At the PBEsol on HSE06 geometries level, a vanadium atom occupying a Si lattice site in beta-silicon nitride (charge 0, spin 1/2, about Cs symmetry, nucleus: Si with 4 N at 1.72 to 1.73 Å, 3.08 Å from the atom with the most spin) shows a net unpaired spin inside the atomic Voronoi polyhedron of 0.004 electrons.

At the DFT-HSE06 level, the Mg-Si pair (Mg(Si)–Si(C)) in 4H-silicon carbide in No. 186 (4H polytype, charge +3, spin 1/2, on the quasi-cubic site of C and the quasi-cubic site of Si, about Cs symmetry, nucleus: Si with 4 C at 1.82 to 1.97 Å, 1 Mg at 2.39 Å and 3 Si at 2.45 to 2.49 Å, part of the defect, 4.29 Å from the atom with the most spin) shows a net unpaired spin inside the atomic Voronoi polyhedron of 0.000 electrons and a p-orbital spin population in the atom's PAW sphere of 0.001 electrons.

According to DD-PBE0 on HSE06 geometries, the Ga-Zn pair (Ga(As)–Zn(Ga)) in zinc-blende gallium arsenide in No. 216 (charge 0, spin 1/2, about Cs symmetry, nucleus: Ga with 3 As at 2.42 to 2.47 Å and 1 Ga at 2.50 Å, 2.5 Å from the atom with the most spin, mean of 2 alike) (remark: probably depends on the cell's size) has a net unpaired spin inside the atomic Voronoi polyhedron of 0.108 electrons.

According to r2SCAN on HSE06 geometries, the Y-vacancy pair (Y(Al)–V(Al)) in wurtzite aluminum nitride in No. 186 (charge 0, spin 3/2, about Cs symmetry, nucleus: Al with 4 N at 1.87 to 1.88 Å, 1.88 Å from the atom with the most spin, mean of 2 alike) has a net unpaired spin inside the atomic Voronoi polyhedron of -0.002 electrons.

According to DD-PBE0 on HSE06 geometries, the Ta-Y pair (Ta(Hf)–Y(Hf)) in monoclinic hafnium oxide in No. 14 (charge -1, spin 1/2, about C1 symmetry, nucleus: Hf with 7 O at 2.01 to 2.28 Å, 3.4 Å from the atom with the most spin) has a net unpaired spin inside the atomic Voronoi polyhedron of 0.010 electrons.

According to DFT-HSE06, the Ge-Ge pair (Ge(La)–Ge(La)) in hexagonal lanthanum oxide (charge +1, spin 1/2, about C1 symmetry, nucleus: La with 7 O at 2.31 to 3.03 Å, 4.89 Å from the atom with the most spin) (remark: this charge is never the stable one) has a net unpaired spin inside the atomic Voronoi polyhedron of 0.004 electrons, a p-orbital spin population in the atom's PAW sphere of 0.001 electrons and a d-orbital spin population in the atom's PAW sphere of 0.001 electrons.

At the PBEsol on HSE06 geometries level, a Rh atom occupying a Sn lattice site (Rh(Sn)) in tetragonal rutile tin dioxide (charge +1, spin 1, about D2h symmetry, nucleus: Sn with 6 O at 2.06 to 2.07 Å, 4.77 Å from the atom with the most spin, mean of 4 alike) shows a net unpaired spin inside the atomic Voronoi polyhedron of 0.000 electrons.

According to r2SCAN on HSE06 geometries, the Nb-vacancy pair (Nb(Zr)–V(O)) in monoclinic zirconia (charge -2, spin 1/2, on the O site with 4 Zr at a mean 2.21 Å, about C1 symmetry, nucleus: Zr with 7 O at 2.05 to 2.28 Å, 3.47 Å from the atom with the most spin) has a net unpaired spin inside the atomic Voronoi polyhedron of 0.002 electrons.

According to r2SCAN on HSE06 geometries, B on C's site next to S on C's site in C in Fd-3m (charge 0, spin 1/2, about Cs symmetry, nucleus: C with 4 C at 1.53 to 1.56 Å, 2.98 Å from the atom with the most spin, mean of 2 alike) has a net unpaired spin inside the atomic Voronoi polyhedron of 0.008 electrons.

At the DD-PBE0 on HSE06 geometries level, Au on Si's site next to interstitial Fe in diamond cubic Si in Fd-3m (charge +1, spin 1, about Cs symmetry, nucleus: Si with 4 Si at 2.34 to 2.36 Å, 5.93 Å from the atom with the most spin) (remark: may be spin-contaminated) shows a net unpaired spin inside the atomic Voronoi polyhedron of -0.024 electrons.

At the PBEsol on HSE06 geometries level, a W atom occupying a Hf lattice site (W(Hf)) in ordered Hf0.5Zr0.5O2 in No. 7 (polar orthorhombic phase, Hf and Zr in alternate (001) planes, charge -1, spin 3/2, about C1 symmetry, nucleus: W with 6 O at 2.06 to 2.21 Å, part of the defect and with the most spin) shows a net unpaired spin inside the atomic Voronoi polyhedron of 1.981 electrons.

At the DFT-HSE06 level, the Si-Si pair (Si(Al)–Si(Al)) in θ-alumina (charge -1, spin 1/2, on the Al site with 4 O at a mean 1.77 Å and the Al site with 6 O at a mean 1.93 Å, about Cs symmetry, nucleus: Si with 3 O at 1.62 to 1.66 Å and 1 Si at 2.23 Å, part of the defect, 2.23 Å from the atom with the most spin) (remark: this charge is never the stable one) shows a net unpaired spin inside the atomic Voronoi polyhedron of 0.058 electrons, a s-projected spin magnetization within the atom's PAW sphere of 0.019 electrons and a p-orbital spin population in the atom's PAW sphere of 0.022 electrons.